Computed values

Q: What does r2SCAN+rVV10 with HSE06 band edges give for GaSb(110) (F-43m)/Ga2AsP(112) (P-4m2) [zincblende (110)]?
A: The barrier height for holes going from GaSb to Ga2AsP is 0.424 eV and the barrier height for electrons going from Ga2AsP to GaSb is -0.722 eV.

Q: What does DFT-r2SCAN give for BaZnAsF [P4/nmm, tetragonal]?
A: The magnetization M is 0.00 Bohr magnetons per atom.

Q: What does r2SCAN+rVV10 give for Pnma Ca2GeO4(101) on P-421m BaS3(100)?
A: The separation work is 0.999 J m⁻², the shortest film–substrate distance is 2.52 Å and the interface dipole is -1.81 eV.

Task: estimate the r2SCAN+rVV10 with HSE06 band edges result for a film of NbSe2(0001) (P63/mmc) on ZnV2O6(201) (C2/m) (remark: this method failed a lab check: a barrier's change between two metals on one substrate).
Answer: n-type Schottky barrier height 0.589 eV and p-type Schottky barrier height 2.99 eV

Q: What does r2SCAN+rVV10 give for Ti3InC2 [P63/mmc]?
A: The work of adhesion to Zn(0001) (r2SCAN+rVV10) is 3.36 J m⁻².

Task: estimate the r2SCAN+rVV10 result for PbSe(110) (Fm-3m) on GaP(110) (F-43m).
Answer: separation work 0.474 J m⁻², shortest film–substrate distance 2.47 Å and interface dipole -0.783 eV

Task: estimate the r2SCAN+rVV10 with HSE06 band edges result for CrCl3(0001) (R-3)/MgO(100) (Fm-3m).
Answer: barrier height for holes going from CrCl3 to MgO -2.02 eV and barrier height for electrons going from MgO to CrCl3 -4.80 eV

Q: What does r2SCAN+rVV10 give for Im-3m Nb(111) on P63/mmc SrIn2P2(0001)?
A: The shortest film–substrate distance is 2.77 Å and the interface dipole is -0.286 eV.

Task: estimate the r2SCAN+rVV10 result for the interface between CoAl(110) and Hf-terminated SrHfO3(101) (orthorhombic perovskite structure).
Answer: interface distance d_int 2.09 Å

Q: What does a dielectric-dependent hybrid + SOC give for β-Al1.5In0.25Ga0.25O3/β-AlGaO3, strained to β-Ga2O3 (010) (remark: this method failed a lab check: barrier for holes)?
A: The barrier height for holes going from β-Al1.5In0.25Ga0.25O3 to β-AlGaO3 is -0.197 eV.

Task: estimate the r2SCAN+rVV10 result for Na(110) (Im-3m) on Ta5N6(10-10) (P63/mcm), coincidence cell 2.
Answer: separation work 1.52 J m⁻², shortest film–substrate distance 2.27 Å and contact potential -1.16 eV

Task: estimate the r2SCAN+rVV10 result for Pm-3m HoMg(100) on P-421m AgYTe2(100).
Answer: shortest film–substrate distance 2.89 Å and interface dipole -1.66 eV